DFT results

| Crystal | Case | Functional | Remark | Result |
|---|---|---|---|---|
| Si₃H₈* → SiH₃SiHSiH₃* + H* on Cl-precovered Ni/Si-terminated NiSi(111) (6.9 Cl/nm²) | slab cell with a surface area of 1.16 nm² | RPBE//rev-vdW-DF2 | not checked against measurements; an adsorbed state may be short-lived; the layer rearranges into a higher form than its reference, and a lower one may exist | reaction energy (each species adsorbed separately) 0.44 eV |
| Si0.5Ge0.5(100), with OH on each dimer's Si and H on its Ge, on alternate sides of the row | band of the antisymmetric Hf-N stretch of N bonded to two C and Hf (mixed with the rock of CH3 bonded to N; symmetric N-C stretch of CH3 bonded to N; 2 modes per cell) at the reacting site after the step O-H* + Hf(NMe2)4 → O-Hf(NMe2)3* + HNMe2, 1.2 nm² cell | DFT (PBEsol) | one random arrangement of the alloy; the product may have lower forms | harmonic wavenumber (intensity-weighted mean) 526 cm-1 |